Relaxed structures from a DFT study of a free-standing (-111) film of 6 cation layers cut from monoclinic (P21/c) ZrO2; 2×1 cell, bare, doped with 1 Si for Zr per 89 Å² cell

They can include metastable forms, forms that only their symmetry keeps from distorting, and reference structures, such as a clean host or a free molecule. Many lattices were held, and may come from another functional. Learned potentials proposed many of the starting structures, and made any amorphous part.

A film (96 O, 1 Si and 47 Zr atoms), relaxed in r2SCAN+rVV10:
144
Lattice="13.5194 0 0 3.2553 6.5656 0 0 0 32.3" pbc="T T F"
O 8.544 4.455 7.002
O 15.304 4.456 7.003
O 5.556 3.592 7.439
O 12.317 3.591 7.439
O 0.283 0.237 7.543
O 7.043 0.237 7.542
O 3.386 2.428 7.924
O 10.147 2.427 7.924
Zr 3.552 4.552 7.89
Zr 10.312 4.552 7.888
O 4.015 0.043 8.148
O 10.776 0.042 8.15
Zr 5.398 1.639 8.159
Zr 12.159 1.638 8.16
Zr 2.069 0.927 8.441
Zr 8.829 0.926 8.44
Zr 7.171 4.543 8.429
Zr 13.931 4.542 8.429
O 7.364 2.378 8.955
O 14.124 2.378 8.956
O 11.926 5.5 9.149
O 5.166 5.502 9.151
O 2.359 4.664 9.498
O 9.119 4.665 9.496
O 5.145 1.922 10.132
O 11.907 1.922 10.133
O 2.356 1.199 10.521
O 9.116 1.197 10.519
O 6.916 4.33 10.736
O 13.676 4.329 10.737
Zr 7.122 2.134 11.066
Zr 13.883 2.135 11.069
O 0.17 0.08 11.215
O 6.929 0.08 11.214
Zr 5.393 5.705 11.301
Zr 12.154 5.703 11.299
Zr 8.872 5.075 11.492
Zr 15.632 5.075 11.495
O 4.075 4.158 11.615
O 10.835 4.157 11.613
Zr 3.857 2.133 11.767
Zr 10.619 2.131 11.766
O 7.362 6.494 12.079
O 14.124 6.493 12.079
O 1.885 3.038 12.278
O 8.646 3.036 12.272
O 5.805 2.274 12.639
O 12.566 2.274 12.643
O 5.174 6.126 13.332
O 11.939 6.124 13.33
O 9.114 5.324 13.707
O 15.874 5.326 13.711
O 3.631 1.907 13.908
O 10.391 1.901 13.906
Zr 7.124 6.249 14.225
Zr 13.889 6.25 14.23
O 6.923 4.215 14.386
O 13.686 4.214 14.396
Zr 2.121 3.317 14.506
Zr 8.885 3.313 14.494
Zr 5.612 2.646 14.66
Zr 12.374 2.64 14.667
O 7.566 1.745 14.754
O 14.33 1.746 14.758
Zr 3.865 6.278 14.916
Zr 10.632 6.273 14.907
O 4.106 4.061 15.264
O 10.877 4.057 15.252
O 5.381 0.629 15.435
O 12.142 0.629 15.444
O 5.822 6.42 15.816
O 12.583 6.42 15.815
O 1.918 3.672 16.517
O 8.688 3.677 16.492
O 5.861 2.899 16.878
O 12.632 2.891 16.893
O 10.397 6.041 17.061
O 3.636 6.055 17.073
Zr 3.87 3.832 17.412
Zr 10.641 3.831 17.408
O 3.679 1.802 17.612
O 10.45 1.794 17.607
Zr 5.645 0.885 17.651
Zr 12.394 0.888 17.696
Zr 2.369 0.217 17.82
Zr 9.132 0.214 17.823
O 7.569 5.887 17.9
O 14.332 5.884 17.909
Zr 7.381 3.852 18.075
Zr 14.128 3.853 18.107
O 7.63 1.63 18.407
O 0.866 1.626 18.459
O 5.384 4.774 18.603
O 12.156 4.773 18.608
O 9.322 4.024 18.958
O 2.548 4.067 18.99
O 5.471 1.177 19.676
O 12.234 1.179 19.74
O 2.594 0.453 20.062
O 9.373 0.475 20.059
O 7.146 3.591 20.204
O 13.899 3.585 20.257
Zr 7.423 1.389 20.554
Zr 14.165 1.362 20.584
Zr 5.649 4.971 20.825
O 10.464 5.932 20.788
Zr 12.392 5.001 20.863
O 3.706 5.918 20.91
O 4.295 3.407 20.965
O 11.074 3.421 21.001
Zr 2.341 4.369 21.011
Zr 9.119 4.365 21.003
Zr 4.154 1.381 21.222
Zr 10.845 1.415 21.307
O 7.577 5.743 21.598
O 14.365 5.776 21.591
O 2.176 2.367 21.755
O 8.881 2.35 21.778
O 6.124 1.642 22.169
O 12.813 1.635 22.262
O 5.517 4.85 22.856
O 12.205 5.184 22.888
O 9.361 4.569 23.107
O 3.943 1.103 23.329
O 2.374 4.45 23.319
O 10.496 1.113 23.373
O 1.325 0.659 23.491
Si 13.387 1.373 23.777
Zr 7.414 5.476 23.847
Zr 14.071 5.712 23.846
Zr 2.465 2.471 23.868
Zr 9.167 2.611 24.023
Zr 5.925 1.821 24.154
O 7.275 3.457 24.343
O 7.847 1.025 24.42
O 13.97 2.75 24.43
Zr 4.311 5.273 24.375
Zr 10.919 5.417 24.514
O 12.703 0.146 24.614
O 4.21 3.186 24.82
O 8.945 6.448 24.87
O 10.357 3.611 25.24
O 12.821 5.556 25.298
O 5.958 5.735 25.268

A film (96 O, 1 Si and 47 Zr atoms), relaxed in r2SCAN+rVV10:
144
Lattice="13.5194 0 0 3.2553 6.5656 0 0 0 32.2" pbc="T T F"
O 8.544 4.35 6.989
O 15.305 4.351 6.988
O 5.556 3.48 7.426
O 12.317 3.479 7.425
O 0.283 0.121 7.527
O 7.042 0.122 7.526
O 3.386 2.305 7.88
O 10.146 2.305 7.882
Zr 3.555 4.434 7.876
Zr 10.313 4.434 7.875
Zr 5.399 1.523 8.144
Zr 12.16 1.523 8.145
O 7.278 6.493 8.164
O 14.039 6.493 8.166
Zr 2.067 0.817 8.421
Zr 8.827 0.817 8.42
Zr 7.172 4.424 8.415
Zr 13.933 4.423 8.413
O 7.363 2.264 8.936
O 14.123 2.263 8.936
O 5.165 5.388 9.135
O 11.925 5.388 9.132
O 2.37 4.518 9.488
O 9.128 4.522 9.488
O 5.141 1.837 10.113
O 11.904 1.838 10.115
O 2.354 1.097 10.5
O 9.115 1.095 10.499
O 6.915 4.219 10.721
O 13.676 4.218 10.72
Zr 7.124 2.025 11.051
Zr 13.887 2.026 11.054
O 3.421 6.534 11.164
O 10.179 6.534 11.167
Zr 5.393 5.597 11.278
Zr 12.154 5.595 11.273
Zr 8.867 4.973 11.478
Zr 15.631 4.972 11.478
O 4.084 4.057 11.634
O 10.842 4.056 11.631
Zr 3.855 2.025 11.747
Zr 10.618 2.024 11.746
O 14.121 6.39 12.046
O 7.355 6.391 12.052
O 1.886 2.932 12.263
O 8.647 2.929 12.257
O 5.808 2.131 12.624
O 12.573 2.128 12.631
O 5.162 6.083 13.306
O 11.933 6.077 13.297
O 9.108 5.241 13.682
O 15.869 5.246 13.684
O 3.624 1.814 13.891
O 10.39 1.804 13.892
Zr 7.109 6.16 14.21
Zr 13.891 6.16 14.199
O 6.912 4.116 14.292
O 13.676 4.115 14.303
Zr 2.119 3.231 14.489
Zr 8.878 3.224 14.473
Zr 5.597 2.574 14.631
Zr 12.374 2.558 14.641
O 7.572 1.667 14.793
O 14.34 1.667 14.811
Zr 3.869 6.181 14.896
Zr 10.626 6.185 14.866
O 4.089 3.981 15.222
O 10.868 3.973 15.208
O 5.377 0.548 15.396
O 12.144 0.538 15.427
O 5.824 6.244 15.812
O 12.595 6.259 15.792
O 1.891 3.719 16.479
O 8.663 3.7 16.456
O 5.839 2.866 16.829
O 12.619 2.852 16.853
O 10.385 5.971 17.026
O 3.63 5.983 17.067
O 3.635 1.717 17.418
Zr 3.86 3.767 17.404
Zr 10.631 3.773 17.361
O 10.424 1.724 17.454
Zr 5.611 0.831 17.569
Zr 12.396 0.831 17.631
Zr 2.341 0.156 17.828
Zr 9.118 0.168 17.769
Zr 7.335 3.811 18.039
O 7.58 5.845 17.961
O 14.348 5.85 18.006
Zr 14.123 3.791 18.078
O 7.593 1.586 18.31
O 0.841 1.593 18.413
O 5.379 4.703 18.613
O 12.133 4.721 18.575
O 2.556 3.817 18.982
O 9.319 3.852 18.952
O 5.379 1.364 19.553
O 12.183 1.352 19.639
O 2.601 0.459 19.999
O 9.34 0.489 19.974
O 7.155 3.6 20.181
O 13.874 3.647 20.256
Zr 7.328 1.374 20.429
O 3.604 5.913 20.492
O 10.37 5.905 20.535
Zr 14.155 1.352 20.581
Zr 12.359 5.044 20.782
Zr 9.08 4.367 20.911
Zr 5.637 4.956 20.942
Zr 2.311 4.432 20.976
Zr 4.08 1.403 21.149
O 11.022 3.486 21.109
Zr 10.887 1.432 21.161
O 4.286 3.473 21.156
O 7.684 5.832 21.525
O 14.294 5.871 21.606
O 8.814 2.258 21.725
O 2.11 2.378 21.762
O 6.071 1.481 22.012
O 12.812 1.595 22.176
O 5.184 6.145 22.583
O 12.035 5.53 22.759
O 6.474 3.942 22.93
O 2.648 4.726 23.067
O 3.939 1.275 23.319
O 9.253 4.151 23.305
O 10.469 1.536 23.377
Si 9.103 2.497 23.374
Zr 7.405 5.709 23.713
Zr 2.456 2.733 23.828
Zr 14.063 5.736 23.832
Zr 5.863 2.247 23.855
O 14.043 3.694 24.011
Zr 12.65 2.097 24.166
Zr 4.201 5.758 24.243
O 7.902 2.005 24.303
Zr 10.97 5.358 24.446
O 9.199 6.532 24.522
O 1.13 1.33 24.583
O 12.437 0.092 24.733
O 4.215 3.458 24.674
O 11.395 3.476 24.934
O 6.047 5.632 25.093
O 12.684 5.982 25.212

A film (96 O, 1 Si and 47 Zr atoms), relaxed in r2SCAN+rVV10:
144
Lattice="13.5194 0 0 3.2553 6.5656 0 0 0 32.2" pbc="T T F"
O 8.57 4.367 6.99
O 15.33 4.367 6.99
O 5.584 3.496 7.425
O 12.344 3.495 7.424
O 0.313 0.133 7.527
O 7.072 0.134 7.526
O 3.415 2.315 7.87
O 10.175 2.316 7.871
Zr 3.582 4.449 7.872
Zr 10.341 4.449 7.872
Zr 5.428 1.539 8.143
Zr 12.188 1.539 8.144
O 7.311 6.507 8.178
O 14.071 6.507 8.179
Zr 2.098 0.83 8.422
Zr 8.858 0.83 8.422
Zr 7.2 4.438 8.419
Zr 13.96 4.437 8.418
O 7.391 2.277 8.934
O 14.151 2.277 8.934
O 5.194 5.402 9.136
O 11.953 5.401 9.133
O 2.401 4.525 9.488
O 9.16 4.527 9.488
O 5.17 1.857 10.112
O 11.931 1.858 10.113
O 2.383 1.112 10.5
O 9.143 1.111 10.499
O 6.945 4.233 10.721
O 13.705 4.232 10.72
Zr 7.151 2.041 11.05
Zr 13.913 2.042 11.051
O 3.449 6.548 11.16
O 10.207 6.548 11.161
Zr 5.421 5.613 11.279
Zr 12.181 5.611 11.275
Zr 8.897 4.987 11.476
Zr 15.661 4.986 11.476
O 4.113 4.072 11.638
O 10.872 4.071 11.636
Zr 3.885 2.038 11.747
Zr 10.646 2.039 11.746
O 7.384 6.405 12.049
O 14.15 6.404 12.045
O 1.914 2.945 12.261
O 8.675 2.944 12.258
O 5.839 2.141 12.626
O 12.601 2.14 12.629
O 5.193 6.1 13.305
O 11.96 6.097 13.298
O 9.137 5.258 13.68
O 15.899 5.259 13.681
O 3.655 1.824 13.891
O 10.418 1.818 13.892
Zr 7.144 6.174 14.21
Zr 13.919 6.172 14.199
O 6.942 4.128 14.291
O 13.704 4.127 14.298
Zr 2.148 3.242 14.481
Zr 8.907 3.24 14.472
Zr 5.63 2.583 14.635
Zr 12.399 2.573 14.639
O 0.849 1.68 14.811
O 7.606 1.681 14.803
Zr 3.897 6.194 14.891
Zr 10.653 6.198 14.871
O 4.123 3.992 15.218
O 10.892 3.99 15.205
O 5.408 0.56 15.405
O 12.173 0.55 15.422
O 5.858 6.254 15.81
O 12.623 6.264 15.793
O 1.925 3.736 16.469
O 8.69 3.73 16.458
O 5.875 2.883 16.834
O 12.643 2.87 16.848
O 10.415 5.992 17.032
O 3.658 5.991 17.061
O 3.674 1.732 17.419
O 10.449 1.735 17.427
Zr 3.897 3.783 17.397
Zr 10.654 3.787 17.365
Zr 12.419 0.843 17.63
Zr 5.65 0.85 17.596
Zr 2.374 0.174 17.815
Zr 9.139 0.192 17.764
Zr 7.374 3.823 18.048
O 7.619 5.865 17.991
O 14.371 5.864 18.016
Zr 14.15 3.804 18.058
O 7.632 1.61 18.327
O 0.863 1.603 18.385
O 5.413 4.723 18.613
O 12.159 4.743 18.573
O 2.582 3.815 18.971
O 9.364 3.835 18.96
O 5.436 1.427 19.571
O 12.197 1.384 19.629
O 2.614 0.506 19.983
O 9.366 0.531 19.974
O 7.19 3.627 20.193
O 13.895 3.637 20.228
Zr 7.41 1.432 20.479
Zr 14.179 1.363 20.545
O 3.609 5.926 20.45
O 10.397 5.945 20.507
Zr 12.378 5.052 20.744
Zr 9.098 4.411 20.928
Zr 5.649 4.998 20.917
Zr 2.318 4.443 20.95
Zr 4.113 1.452 21.129
Zr 10.87 1.441 21.158
O 4.294 3.517 21.166
O 11.089 3.516 21.169
O 7.674 5.902 21.477
O 14.295 5.845 21.567
O 2.117 2.397 21.752
O 8.938 2.358 21.794
O 6.128 1.519 22.038
O 12.841 1.541 22.164
O 5.142 6.193 22.551
O 12.023 5.651 22.712
O 6.449 4.038 22.869
O 2.568 4.714 23.085
O 9.174 4.401 23.163
O 3.96 1.332 23.298
O 10.508 1.349 23.324
Si 9.415 2.707 23.56
Zr 7.423 5.795 23.655
Zr 5.982 2.358 23.845
Zr 2.443 2.726 23.805
Zr 14.022 5.705 23.801
O 13.915 3.647 23.974
Zr 12.614 2.001 24.076
Zr 4.211 5.732 24.22
O 8.047 2.27 24.335
Zr 10.875 5.445 24.313
O 5.998 0.115 24.517
O 10.827 3.338 24.527
O 1.093 1.322 24.555
O 4.222 3.499 24.644
O 12.421 0.055 24.738
O 6.073 5.657 25.049
O 12.593 5.785 25.21

A film (96 O, 1 Si and 47 Zr atoms), relaxed in r2SCAN+rVV10:
144
Lattice="13.5194 0 0 3.2553 6.5656 0 0 0 32.3" pbc="T T F"
O 8.526 4.399 6.99
O 15.286 4.399 6.99
O 5.539 3.532 7.426
O 12.298 3.533 7.426
O 0.266 0.177 7.529
O 7.024 0.178 7.53
O 3.369 2.365 7.902
O 10.128 2.366 7.904
Zr 3.535 4.491 7.876
Zr 10.293 4.491 7.877
Zr 5.382 1.579 8.147
Zr 12.142 1.578 8.144
O 7.257 6.548 8.147
O 14.015 6.549 8.145
Zr 2.052 0.868 8.426
Zr 8.81 0.869 8.427
Zr 7.153 4.481 8.417
Zr 13.913 4.481 8.416
O 7.345 2.319 8.943
O 14.106 2.319 8.94
O 5.149 5.442 9.137
O 11.907 5.443 9.136
O 2.346 4.595 9.486
O 9.103 4.597 9.487
O 5.127 1.875 10.12
O 11.887 1.872 10.116
O 2.338 1.143 10.505
O 9.096 1.144 10.507
O 6.896 4.272 10.724
O 13.658 4.271 10.724
Zr 7.102 2.078 11.057
Zr 13.867 2.077 11.051
O 0.152 0.022 11.193
O 6.907 0.023 11.187
Zr 5.376 5.648 11.288
Zr 12.133 5.647 11.286
Zr 8.848 5.026 11.479
Zr 15.617 5.018 11.48
O 4.063 4.102 11.616
O 10.815 4.105 11.614
Zr 10.598 2.077 11.748
Zr 3.842 2.072 11.755
O 7.34 6.44 12.063
O 14.106 6.438 12.058
O 1.871 2.977 12.26
O 8.624 2.986 12.262
O 5.79 2.199 12.636
O 12.548 2.208 12.622
O 5.159 6.091 13.32
O 11.913 6.091 13.309
O 9.084 5.292 13.699
O 15.86 5.276 13.692
O 3.617 1.849 13.902
O 10.368 1.85 13.888
Zr 7.098 6.203 14.231
Zr 13.87 6.199 14.201
O 6.901 4.159 14.356
O 13.665 4.163 14.353
Zr 2.108 3.266 14.482
Zr 8.86 3.267 14.475
Zr 12.352 2.597 14.637
Zr 5.593 2.594 14.659
O 7.549 1.698 14.76
O 14.312 1.701 14.757
Zr 3.859 6.227 14.902
Zr 10.599 6.228 14.894
O 4.101 4.013 15.238
O 10.844 4.015 15.219
O 12.124 0.583 15.412
O 5.353 0.583 15.476
O 5.814 6.341 15.821
O 12.557 6.344 15.787
O 1.914 3.649 16.475
O 8.656 3.658 16.478
O 5.847 2.849 16.877
O 12.591 2.871 16.851
O 10.36 6.008 17.046
O 3.613 6.008 17.059
Zr 3.86 3.803 17.394
Zr 10.615 3.796 17.376
O 10.407 1.756 17.536
Zr 12.374 0.855 17.632
O 3.677 1.754 17.584
Zr 5.577 0.842 17.684
Zr 9.108 0.172 17.772
Zr 2.332 0.198 17.857
O 14.306 5.855 17.869
Zr 14.109 3.823 18.048
O 7.574 5.854 17.975
Zr 7.351 3.817 18.064
O 7.534 1.549 18.427
O 0.836 1.622 18.366
O 5.377 4.723 18.582
O 12.116 4.756 18.572
O 9.324 3.936 18.96
O 2.549 3.998 18.952
O 12.213 1.159 19.655
O 5.34 1.213 19.94
O 2.518 0.416 19.988
O 9.394 0.454 20.002
O 13.857 3.597 20.142
O 7.142 3.532 20.15
Zr 0.67 1.35 20.523
Zr 7.506 1.372 20.511
Zr 12.407 4.975 20.797
Zr 5.7 5.076 20.793
O 3.684 5.887 20.824
O 10.443 5.935 20.751
Zr 9.129 4.344 20.984
Zr 2.322 4.356 20.974
O 4.316 3.359 21.065
O 11.104 3.409 21.054
Zr 10.93 1.355 21.24
Si 4.763 1.827 21.36
O 7.591 5.497 21.641
O 14.349 5.709 21.581
O 8.942 2.289 21.784
O 1.915 2.458 21.763
O 6.256 1.901 22.14
O 12.842 1.591 22.158
O 4.019 1.28 22.763
O 5.417 5.245 22.82
O 12.191 5.327 22.823
O 9.399 4.524 23.188
O 2.612 4.557 23.186
O 10.666 1.086 23.36
Zr 2.447 2.539 23.711
Zr 7.362 5.439 23.784
Zr 9.25 2.551 23.892
Zr 14.14 5.486 23.897
Zr 12.645 1.848 24.129
O 1.152 1.017 24.193
Zr 5.891 1.92 24.165
O 14.052 3.422 24.218
O 7.885 1.038 24.337
O 7.335 3.45 24.327
Zr 4.224 5.524 24.395
Zr 10.998 5.508 24.395
O 4.251 3.102 24.721
O 8.868 6.562 24.739
O 11.018 3.226 24.782
O 15.753 6.481 24.884
O 12.746 5.595 25.31
O 5.991 5.658 25.252

A film (96 O, 1 Si and 47 Zr atoms), relaxed in r2SCAN+rVV10:
144
Lattice="13.5194 0 0 3.2553 6.5656 0 0 0 32.4" pbc="T T F"
O 8.533 4.462 7.012
O 15.292 4.463 7.015
O 5.543 3.601 7.451
O 12.303 3.601 7.451
O 7.029 0.25 7.554
O 0.268 0.251 7.554
Zr 3.538 4.564 7.903
Zr 10.299 4.564 7.901
O 3.373 2.444 7.952
O 10.133 2.444 7.955
O 3.996 0.055 8.142
O 10.757 0.055 8.144
Zr 5.384 1.65 8.173
Zr 12.143 1.65 8.173
Zr 7.158 4.556 8.436
Zr 13.917 4.556 8.44
Zr 2.054 0.938 8.451
Zr 8.814 0.937 8.453
O 7.352 2.39 8.971
O 14.111 2.391 8.971
O 5.153 5.515 9.161
O 11.914 5.513 9.161
O 2.342 4.691 9.509
O 9.1 4.694 9.505
O 5.134 1.921 10.147
O 11.897 1.917 10.148
O 2.343 1.207 10.532
O 9.105 1.204 10.535
O 6.902 4.34 10.748
O 13.664 4.34 10.751
Zr 7.11 2.143 11.081
Zr 13.873 2.143 11.081
O 0.16 0.091 11.248
O 6.919 0.092 11.241
Zr 5.382 5.713 11.312
Zr 12.141 5.712 11.316
Zr 8.858 5.086 11.503
Zr 15.621 5.081 11.51
O 4.061 4.164 11.612
O 10.817 4.164 11.608
Zr 3.844 2.141 11.781
Zr 10.607 2.141 11.779
O 7.351 6.504 12.094
O 14.116 6.5 12.102
O 1.873 3.044 12.295
O 8.632 3.048 12.286
O 5.789 2.296 12.651
O 12.554 2.306 12.651
O 5.17 6.112 13.346
O 11.929 6.101 13.346
O 9.1 5.33 13.722
O 15.871 5.312 13.73
O 3.621 1.912 13.921
O 10.379 1.911 13.915
Zr 7.119 6.255 14.243
Zr 13.873 6.252 14.244
O 6.917 4.222 14.422
Zr 2.118 3.315 14.537
Zr 8.87 3.321 14.511
O 13.687 4.222 14.461
O 7.55 1.75 14.737
Zr 5.606 2.644 14.675
Zr 12.362 2.647 14.673
O 14.319 1.746 14.759
Zr 3.865 6.275 14.92
Zr 10.61 6.286 14.926
O 4.113 4.053 15.298
O 10.856 4.064 15.27
O 12.139 0.633 15.431
O 5.367 0.641 15.456
O 5.816 6.438 15.827
O 12.556 6.47 15.814
O 8.669 3.641 16.522
O 1.958 3.632 16.563
O 5.863 2.89 16.912
O 12.606 2.883 16.885
O 3.632 6.012 17.071
O 10.377 6.062 17.07
Zr 3.883 3.822 17.434
Zr 10.618 3.822 17.414
Zr 5.628 0.887 17.711
Zr 12.401 0.86 17.667
O 3.678 1.808 17.664
O 10.448 1.796 17.656
Zr 2.362 0.201 17.836
Zr 9.129 0.214 17.827
O 14.31 5.862 17.818
O 7.573 5.874 17.911
Zr 7.374 3.845 18.123
Zr 14.086 3.84 18.082
O 0.904 1.612 18.376
O 7.634 1.611 18.497
O 5.381 4.753 18.643
O 12.122 4.795 18.568
O 9.311 4.036 18.988
O 2.496 4.174 19.112
O 12.259 1.066 19.669
O 5.433 1.247 19.728
O 2.648 0.443 20.052
O 9.462 0.362 20.102
O 13.67 3.391 20.057
O 7.129 3.604 20.261
Zr 7.389 1.349 20.61
Zr 14.234 1.47 20.565
Si 2.708 4.683 20.683
O 3.747 5.954 20.705
Zr 12.49 4.895 20.796
O 10.483 5.916 20.835
Zr 5.689 5.018 20.888
O 11.075 3.386 20.993
Zr 9.122 4.372 21.028
O 3.98 3.595 21.081
Zr 10.975 1.38 21.193
Zr 4.085 1.4 21.323
O 14.817 5.269 21.363
O 7.622 5.763 21.599
O 8.923 2.307 21.746
O 2.14 2.109 21.937
O 12.9 1.607 22.157
O 6.04 1.806 22.159
O 12.4 5.185 22.78
O 5.458 5.227 22.891
O 9.411 4.489 23.146
O 10.702 0.943 23.228
O 3.968 1.028 23.413
O 2.648 4.49 23.52
Zr 9.249 2.474 23.818
Zr 2.48 2.494 23.943
Zr 14.247 5.375 23.931
Zr 7.407 5.442 23.981
O 7.929 0.916 24.096
Zr 5.9 1.801 24.19
Zr 12.664 1.78 24.158
O 14.058 3.333 24.33
O 7.385 3.352 24.313
Zr 11.066 5.433 24.348
O 1.154 0.936 24.38
Zr 4.248 5.443 24.516
O 11.034 3.125 24.701
O 4.371 3.111 24.848
O 9.059 6.395 24.899
O 15.711 6.488 24.981
O 12.769 5.542 25.295
O 6.061 5.534 25.388

A film (96 O, 1 Si and 47 Zr atoms), relaxed in r2SCAN+rVV10:
144
Lattice="13.5194 0 0 3.2553 6.5656 0 0 0 32.3" pbc="T T F"
O 8.537 4.454 7.007
O 15.298 4.457 7.012
O 5.55 3.593 7.449
O 12.311 3.59 7.446
O 0.277 0.24 7.549
O 7.037 0.239 7.548
O 3.38 2.429 7.93
O 10.141 2.429 7.934
Zr 3.546 4.554 7.898
Zr 10.306 4.554 7.89
O 4.009 0.044 8.158
O 10.77 0.044 8.162
Zr 5.391 1.64 8.17
Zr 12.154 1.639 8.17
Zr 2.062 0.931 8.446
Zr 8.823 0.928 8.448
Zr 7.165 4.543 8.434
Zr 13.925 4.542 8.438
O 7.358 2.378 8.966
O 14.119 2.379 8.965
O 5.159 5.505 9.157
O 11.92 5.5 9.153
O 2.355 4.666 9.507
O 9.112 4.671 9.498
O 5.137 1.922 10.142
O 11.906 1.918 10.144
O 2.349 1.202 10.528
O 9.112 1.194 10.529
O 6.91 4.331 10.741
O 13.674 4.327 10.746
Zr 7.111 2.133 11.077
Zr 13.883 2.136 11.082
O 0.166 0.081 11.234
O 6.923 0.081 11.223
Zr 5.388 5.707 11.303
Zr 12.15 5.7 11.3
Zr 8.865 5.075 11.492
Zr 15.633 5.067 11.508
O 4.072 4.157 11.613
O 10.825 4.154 11.606
Zr 3.848 2.136 11.782
Zr 10.617 2.13 11.772
O 7.354 6.497 12.084
O 14.129 6.488 12.088
O 1.881 3.033 12.303
O 8.639 3.036 12.276
O 5.793 2.277 12.652
O 12.567 2.288 12.654
O 5.169 6.112 13.34
O 11.938 6.1 13.325
O 9.103 5.323 13.706
O 15.883 5.3 13.729
O 3.623 1.912 13.924
O 10.386 1.896 13.906
Zr 7.123 6.246 14.227
Zr 13.887 6.244 14.226
O 6.915 4.214 14.397
Zr 8.876 3.307 14.489
O 13.702 4.21 14.453
Zr 2.124 3.309 14.568
O 7.551 1.745 14.748
Zr 5.597 2.649 14.681
Zr 12.377 2.64 14.676
O 14.336 1.738 14.793
Zr 3.872 6.255 14.925
Zr 10.618 6.277 14.899
O 10.868 4.054 15.241
O 4.097 4.044 15.331
O 5.368 0.633 15.441
O 12.15 0.622 15.422
O 5.825 6.414 15.815
O 12.564 6.442 15.784
O 8.677 3.66 16.49
O 1.956 3.647 16.619
O 5.845 2.891 16.903
O 12.619 2.895 16.894
O 10.385 6.042 17.041
O 3.632 6.006 17.084
Zr 10.636 3.819 17.385
Zr 3.849 3.816 17.514
Zr 12.401 0.866 17.646
O 10.445 1.79 17.581
Zr 5.637 0.875 17.663
O 3.672 1.8 17.658
Zr 2.366 0.194 17.817
Zr 9.134 0.215 17.786
O 14.315 5.867 17.831
O 7.58 5.866 17.898
Zr 7.383 3.833 18.079
Zr 14.114 3.854 18.166
O 0.896 1.607 18.374
O 7.627 1.612 18.419
O 5.389 4.752 18.622
O 12.128 4.799 18.562
O 9.322 3.988 18.959
O 2.452 4.139 19.329
O 12.231 1.088 19.643
O 5.451 1.242 19.677
O 2.631 0.411 20.007
O 9.393 0.425 20.037
O 13.618 3.375 20.116
O 7.146 3.577 20.223
Zr 7.406 1.344 20.543
Zr 14.204 1.418 20.513
Zr 12.434 4.915 20.743
O 10.446 5.904 20.73
Zr 5.683 4.99 20.814
O 3.708 5.926 20.804
O 11.054 3.372 21.019
O 4.149 3.518 21.038
Zr 9.122 4.353 20.991
Si 2.671 4.644 21.029
Zr 10.935 1.34 21.164
Zr 4.109 1.395 21.236
O 14.59 5.48 21.321
O 7.636 5.753 21.565
O 2.148 2.117 21.803
O 8.898 2.291 21.759
O 12.879 1.58 22.137
O 6.085 1.702 22.143
O 12.266 5.314 22.718
O 2.655 4.496 22.83
O 5.497 5.269 22.816
O 9.39 4.519 23.141
O 10.685 1.006 23.244
O 3.951 1.082 23.363
Zr 14.188 5.423 23.71
Zr 2.439 2.524 23.774
Zr 9.243 2.515 23.811
Zr 7.411 5.484 23.889
Zr 5.903 1.833 24.127
Zr 12.674 1.776 24.089
O 14.072 3.404 24.111
O 7.91 0.99 24.208
O 7.332 3.405 24.249
O 1.146 1.013 24.344
Zr 11.053 5.467 24.34
Zr 4.269 5.437 24.377
O 11.055 3.163 24.679
O 4.201 3.281 24.705
O 15.781 6.33 24.733
O 9.026 6.45 24.854
O 12.809 5.563 25.185
O 6.009 5.591 25.293
